Computed values

C (Fd3̄m, no. 227), Al_C-v_C associate, net spin 2 μB at charge -1 and 1 μB at charge -2 | r²SCAN (remark: such values missed their lab check) | Franck–Condon energy E_FC in final charge state -1, from the ground-state geometry of initial charge state -2 0.04 eV | Huang–Rhys factor S for relaxation in charge state -1 from the geometry of charge state -2 0.36 | accepting-mode phonon energy ħΩ for charge state -1, along the -1/-2 configuration coordinate 99 meV | accepting-mode phonon energy ħΩ for charge state -2, along the -1/-2 configuration coordinate 95 meV | luminescence band width at 0 K for capture of a hole by the defect with charge -2 0.14 eV